r2SCAN+rVV10 predicts that Ni4Cu5Sn3 in P3m1 has a volume per atom of 13.1 A^3/atom.